First-principles data

Compound; Symmetry; Method; Result
Ca2La2GaBr5; C2/m; rev-vdW-DF2; average volume per atom 32.8 Å^3/atom
CaF2·5H2O; P1; r2SCAN+D3; theoretical VBM–CBM gap 6.42 eV
Sc3MgNi2Si4; Cm; r²SCAN; net magnetization 0.03 μB/atom
Rb2CdPdCl6; Fm-3m; r2SCAN+rVV10; net magnetization 0.00 μB/atom